DFT results

RhF2 + H → RhF + HF reaction with all species adsorbed on Rh(111) | harmonic transition-state theory on rev-vdW-DF2 (remark: this method missed its lab check on barriers; the saddle is only one stage's, and another may be higher; DFT didn't follow the whole path) | log10 of the site-normalized forward rate constant in s⁻¹ at unit coverages, 200 °C: 4.7 | log10 of the site-normalized forward rate constant in s⁻¹ at unit coverages, 300 °C: 6.3 | log10 of the site-normalized forward rate constant in s⁻¹ at unit coverages, 400 °C: 7.4 | 300 °C reverse rate constant per site at unit coverages, log10(k/s⁻¹): 7.6
the reaction Al(CH3)3* + MoO2Br2* → Al(CH3)3Br* + MoO2Br* on Mo(111) | harmonic transition-state theory on RPBE//rev-vdW-DF2 (remark: close to its periodic image, so may depend on the cell's size; a much lower path may exist; only an estimate, as no saddle converged; further bonds break past the saddle) | log10 of the site-normalized forward rate constant in s⁻¹ at unit coverages, 200 °C: -15.6 | log10 of the site-normalized forward rate constant in s⁻¹ at unit coverages, 300 °C: -10.7 | log10 of the site-normalized forward rate constant in s⁻¹ at unit coverages, 400 °C: -7.1 | 300 °C reverse rate constant per site at unit coverages, log10(k/s⁻¹): -2.7
surface reaction RuO3_ads → RuO2_ads + O_ads on Ru(0001) with 15.7 × 10¹⁴ cm⁻² of preadsorbed Si, supercell area of 1.02 nm² | harmonic transition-state theory on r2SCAN+rVV10//rev-vdW-DF2 (remark: the same calculation in rev-vdW-DF2 missed its lab check on clean surfaces' barriers; the surface itself rearranges; an adsorbed state may be short-lived; the barrier may be far too high, as the path may not begin at the reactant's lowest pose; the layer is metastable; only an estimate, as no saddle converged) | log10 k_fwd (s⁻¹) at 200 °C: 7.7 | log10 k_fwd (s⁻¹) at 300 °C: 8.6 | log10 k_fwd (s⁻¹) at 400 °C: 9.3
the reaction H2* + F* → HF* + H* on Ir(111) | harmonic transition-state theory on r2SCAN+rVV10//rev-vdW-DF2 (remark: the same calculation in rev-vdW-DF2 missed its lab check on barriers; a stray imaginary mode, so a lower structure may lie near; no saddle was found on the path) | log10 of the site-normalized forward rate constant in s⁻¹ at unit coverages, 200 °C: 13.0 | log10 of the site-normalized forward rate constant in s⁻¹ at unit coverages, 300 °C: 13.1 | log10 of the site-normalized forward rate constant in s⁻¹ at unit coverages, 400 °C: 13.1 | 300 °C reverse rate constant per site at unit coverages, log10(k/s⁻¹): 7.1